1. NiAs-type CuSn, Sb(Sn) center, 1-in-16 replacement: HSE06 density of states within about 0.4 eV of the Fermi level 0.274 states/eV per atom
2. trigonal ZrMgSb2 in P-3m1, No. 164, Ag(Mg) center, 1-in-9 replacement: v2-sregTM density of states within about 0.4 eV of the Fermi level 0.335 states/eV per atom
3. TiHf2Se4Te2, V(Hf)⁰ center (next to 3 Se and 3 Te) in a sheet, 27-atom host supercell: HISS density of states within about 0.4 eV of the Fermi level 0.113 states/eV per atom
4. cubic Fe4LaSr3O12 in Im-3m, No. 229, V(O)⁰ center, 40-atom host supercell: HSE06 density of states within about 0.4 eV of the Fermi level 0.056 states/eV per atom, spin polarisation near the Fermi level 99.86 %, largest spin moment on one atom 3.932 μB
5. tetragonal Ga6HfSc in P4/mmm, No. 123, V(Ga)⁰ center (next to 8 Ga, 2 Hf and 2 Sc), 32-atom host supercell: HSE06 (remark: doubtful) density of states within about 0.4 eV of the Fermi level 0.268 states/eV per atom
6. orthorhombic Cr2MnTeO8 in Cmmm, No. 65, V(O)⁰ center (next to 2 Cr and 1 Mn), 24-atom host supercell: PBEsol (remark: not the ground state) density of states within about 0.4 eV of the Fermi level 0.364 states/eV per atom, spin polarisation near the Fermi level 56.45 %, net spin moment of the cell 16.34 μB, largest spin moment on one atom 2.640 μB
7. La2Pt4Al3Sn in P-4m2, neutral Pt vacancy (site 1 of 3), 30-atom cell: HSE06 density of states within about 0.4 eV of the Fermi level 0.426 states/eV per atom
8. rhombohedral Cu2YMg4 in R-3m, No. 166, C(i)⁰ center, 28-atom host supercell: LDA density of states within about 0.4 eV of the Fermi level 0.360 states/eV per atom
9. trigonal Al6Cu2NiPt in P3m1, No. 156, V(Al)⁰ center (site 3 of 6), 30-atom host supercell: LDA density of states within about 0.4 eV of the Fermi level 0.237 states/eV per atom
10. hexagonal AlIrLa in P-62m, No. 189, Ga(Al) center, Ga doping level: 11.1%: r²SCAN density of states within about 0.4 eV of the Fermi level 0.661 states/eV per atom
11. monoclinic Ir2La5O12 in C2/m, No. 12, Mn(Ir) center, 1-in-4 replacement: PBEsol density of states within about 0.4 eV of the Fermi level 0.252 states/eV per atom, spin polarisation near the Fermi level 16.21 %, net spin moment of the cell 1.426 μB, largest spin moment on one atom 2.453 μB
12. Sr2AuGa4Ge3 in P-4m2: optPBE-vdW density of states within about 0.4 eV of the Fermi level 0.312 states/eV per atom
13. rhombohedral Bi6AgPt in R-3, No. 148, Cd(Ag) center, 1-in-4 replacement: vdW-DF3-opt1 (remark: doubtful) density of states within about 0.4 eV of the Fermi level 0.503 states/eV per atom
14. hexagonal AlW2Ti2C3 in P6_3mc, No. 186: AM05 density of states within about 0.4 eV of the Fermi level 0.283 states/eV per atom
15. hexagonal Sc5Si3 in P6_3/mcm, No. 193: LDA density of states within about 0.4 eV of the Fermi level 0.728 states/eV per atom
16. monoclinic Sn2Ag5Au5 in C2/m, No. 12: r2SCAN+rVV10 density of states within about 0.4 eV of the Fermi level 0.267 states/eV per atom
17. trigonal ReMoS2Te2 in P3m1, No. 156: r2SCAN+D3(BJ) density of states within about 0.4 eV of the Fermi level 0.468 states/eV per atom
18. monoclinic In6AgAuNi4 in P2/m, No. 10, Ag(Ni)⁰ center (site 3 of 4), 36-atom host supercell: BEEF-vdW density of states within about 0.4 eV of the Fermi level 0.442 states/eV per atom
19. cubic InPd in Pm-3m, No. 221, Au(Pd) center, 1-in-16 replacement: r²SCAN density of states within about 0.4 eV of the Fermi level 0.319 states/eV per atom
20. rhombohedral NbHf2TiC4 in R3m, No. 160, Ti(Nb)⁰ center, 32-atom host supercell: PBEsol density of states within about 0.4 eV of the Fermi level 0.221 states/eV per atom
21. trigonal Ga6ScY2 in P-31m, No. 162, V(Sc)⁰ center, 54-atom host supercell: r²SCAN density of states within about 0.4 eV of the Fermi level 0.403 states/eV per atom
22. ScPd2Pb in Fm-3m, neutral Pb-on-Sc antisite, 32-atom cell: r²SCAN density of states within about 0.4 eV of the Fermi level 0.453 states/eV per atom
23. Sc3Ni4P4 in C2/m, neutral P vacancy (9-fold site), 33-atom cell: LDA density of states within about 0.4 eV of the Fermi level 0.462 states/eV per atom
24. Zn8InGa3Mg4 in P-1: PBEsol density of states within about 0.4 eV of the Fermi level 0.332 states/eV per atom, energy of mixing from Zn2GaMg and Zn2InMg in the C2/m structure 5.757 meV/atom
25. tetragonal ZnHf2 in I4/mmm, No. 139, Zr(Hf) center, 1-in-18 replacement: HSE06 density of states within about 0.4 eV of the Fermi level 0.509 states/eV per atom
26. triclinic TiNb2Ta3C6 in P1, No. 1, V(C)⁰ center (site 5 of 6), 24-atom host supercell: r²SCAN density of states within about 0.4 eV of the Fermi level 0.315 states/eV per atom
27. rhombohedral ZrTiCN in R3m, No. 160, Se(N) center, 1-in-7 replacement: TM density of states within about 0.4 eV of the Fermi level 0.317 states/eV per atom
28. monoclinic BiSb2GaTe6 in Cm, No. 8: vdW-DF2 (remark: doubtful: the average over energy may be far from the value at the Fermi level itself, and can even change the other way) density of states within about 0.4 eV of the Fermi level 0.357 states/eV per atom
29. trigonal NiPdCo6 in P3m1, No. 156: PBEsol density of states within about 0.4 eV of the Fermi level 1.012 states/eV per atom, spin polarisation near the Fermi level -57.83 %, largest spin moment on one atom 1.798 μB
30. triclinic Pd4Zr2HfAs4 in P1, No. 1, Zr(i)⁰ center, 33-atom host supercell: HSE06 density of states within about 0.4 eV of the Fermi level 0.306 states/eV per atom
31. NbMo17C9 in Cm: HSE06 density of states within about 0.4 eV of the Fermi level 0.490 states/eV per atom
32. YRuSi in P4/nmm: PBEsol density of states within about 0.4 eV of the Fermi level 0.671 states/eV per atom